Calculated properties

fluorinated wurtzite ZnO(0001), with 5.6 bridging F per nm², etch step *ZnF2 + *O + HF(g) + H2O(g) → *ZnF2-F + *O-H + H2O(g), where F is shared with Zn and Zn (HF splitting its H-F bond over ZnF2 and O, with H2O as the proton's relay), 1.08 nm² cell by rev-vdW-DF2//r2SCAN+rVV10 (remark: not checked against measurements; a higher saddle may lie on the way; the barrier may be largely the molecule's release from another site; the polar slab has an unscreened field) => activation barrier (from the adsorbed state) 1.25 eV, transition-state energy (relative to the separated reactants) -0.65 eV
amorphous indium gallium zinc oxide with an atomic ratio of In:Ga:Zn = 2:3:1, Ga atom (bonded to 4 O; 2.87 Å from the defect) at an O vacancy with one H 2.6 Å away (charge -1; as H on metal; the missing O was bonded to 3 In; the metals nearest to the vacant site are In at 1.5 Å, In at 2.0 Å, In at 2.3 Å, Ga at 3.1 Å and Zn at 3.2 Å) by HSE06 on r2SCAN geometries (remark: such values missed their lab check; a learned potential made the glass; metals trap two of the electrons, and in HSE06 such forms are almost never as stable as charge +1) => quadrupole coupling C_Q of ⁷¹Ga -16.1 MHz
amorphous indium gallium zinc oxide with an atomic ratio of In:Ga:Zn = 1:2:1, In atom (bonded to 6 O; 3.93 Å from the defect) at interstitial H (charge -1; as a hydroxyl; nearest metals Ga at 2.5 Å, Ga at 2.5 Å, Ga at 2.8 Å, In at 2.8 Å and In at 3.0 Å) by LAK on r2SCAN geometries (remark: such values missed their lab check, which had only other elements; a learned potential made the glass; it may ionize in a larger cell; metals trap two of the electrons, and in HSE06 such forms are almost never as stable as charge +1; includes a lasting rearrangement of the glass) => quadrupole coupling C_Q of ¹¹⁵In -193 MHz
Ge dangling bond with three Ge back-bonds in the near-interface region of Ge(001) covered by GeO₂, 1.5 Å into the Ge from interface 2, total charge 0, reaction: Ge-H + H2O → Ge-OH + H2 by HISS (remark: one path at one site in one model; the products have a lower arrangement; not checked against measurements) => energy of the final state relative to the neutral passivated site alone and H2O in the gas 0.42 eV
α-GaN, Gaᵢ-Cd_Ga associate, charge +2, atom: Ga with 4 N at 1.85 to 2.06 Å, 1 Cd at 2.40 Å and 3 Ga at 2.55 to 2.66 Å, part of the defect by r2SCAN ΔSCF (remark: such values missed their lab check, which had only other elements) => core-level Ga 2p binding-energy shift (relative to the perfect crystal) 1.76 eV, initial-state part of the Ga 2p shift (relative to the perfect crystal) 1.94 eV, final-state (screening) part of the Ga 2p shift (relative to the perfect crystal) -0.18 eV
amorphous indium gallium oxide with an atomic In:Ga ratio of 2:1, O atom (bonded to 2 In and 1 Ga; 2.45 Å from the defect) (the lower in coupling of 2 such) at interstitial H (charge -1; as H on metal; nearest metals Ga at 1.6 Å, In at 2.1 Å, Ga at 3.0 Å, Ga at 3.1 Å and Ga at 3.4 Å) by r2SCAN (remark: such values missed their lab check; a learned potential made the glass; usually not the lowest form at this charge) => quadrupole coupling C_Q of ¹⁷O 4.94 MHz, field-gradient asymmetry η 0.40
freestanding ZrO₂ membrane with (1̄11) faces and 6 cation layers, derived from the monoclinic P21/c polymorph, bare, doped with 1 N for O and 1 F for O per 44 Å² cell, dopants in the outermost cation layer by r2SCAN+rVV10 (remark: not checked against measurements) => mean number of cations bound to N 4, mean bond length of N 2.130 Å, mean Bader charge of N -1.68 e, mean number of cations bound to F 2, mean bond length of F 2.180 Å, mean Bader charge of F -0.79 e
CH₄* → CH₃* + H* on Al/Rh-terminated RhAl(110) with 7.9 CH₃ per nm² already adsorbed, supercell area of 1.01 nm² by rev-vdW-DF2 => C-H distance in the transition state (breaking bond) 1.56 Å, magnitude of the transition state's imaginary frequency (rigid slab) 949 cm-1, net Bader charge on the adsorbate in the transition state -0.12 e, zero-point correction to the forward barrier -0.10 eV
amorphous Ga-Zn oxide (Ga:Zn = 1:5), O atom (bonded to 4 Zn at 1.95 to 2.03 Å) (the higher in coupling of 2 such), defect-free, quenched sample 7 by HSE06 on r2SCAN geometries (remark: such values missed their lab check; a learned potential made the glass) => quadrupole coupling C_Q of ¹⁷O 2.85 MHz
low quartz (SiO₂), Bᵢ, total magnetic moment 0 μB for q = +3 and 1 μB for q = +2 by HSE06 (remark: one charge is never the lowest (negative U); an unsure charge correction; one vibration describes it poorly; from an extrapolated curve; such values missed their lab check) => Huang Rhys factor (charge +2, from the geometry of charge +3) 66
c-BN, Hᵢ-Mg_B associate, ground-state structure at each charge state q by HSE06 (remark: not checked against measurements) => transition level above the valence band top at a hydrostatic volume change of -1.5% (0/-2) 4.868 eV, transition level above the valence band top at a hydrostatic volume change of +1.5% (0/-2) 4.762 eV, transition level above the valence band top at -2% biaxial strain in the (001) plane in the most favourable orientation (0/-2) 4.798 eV, transition level above the valence band top at +2% biaxial strain in the (001) plane in the most favourable orientation (0/-2) 4.512 eV, transition level above the valence band top at -1% strain under uniaxial stress along [110] in the most favourable orientation (0/-2) 4.790 eV, transition level above the valence band top at +1% strain under uniaxial stress along [110] in the most favourable orientation (0/-2) 4.737 eV
Y-doped wurtzite AlN with Y on 8.33% of cation sites, ε = +2% (biaxial), (0001) film, Al₄₄Y₄N₄₈ SQS supercell, collective wurtzite-to-wurtzite inversion via the layered-hexagonal geometry by HSE06 on r2SCAN+rVV10 geometries (remark: not checked against measurements) => switching barrier 266.0 meV per formula unit